Simulation summary

With LDA, we obtain for the (110) face of Ga₂IrCr (space group Fm3̄m, no. 225) (4.3 Å slab) (remark: doubtful: it includes the strain energy of another functional's geometry) a surface energy γ of 1.88 J/m^2. With PBEsol, we obtain for a (101) film of ZnW₄Ta₅ (t_film ≈ 13 Å, surface ∥ parent {510}_cubic, outermost Ta → Nb) a work function Φ of 4.01 eV.